First-principles data

hexagonal Pd6Ge2Si (P-6) / DFT (LDA) / average DOS within approximately ±0.4 eV of the Fermi level 0.238 states/eV per atom
trigonal Hf3WSe2Te6 (P3m1) / rev-vdW-DF2 / average DOS within approximately ±0.4 eV of the Fermi level 0.408 states/eV per atom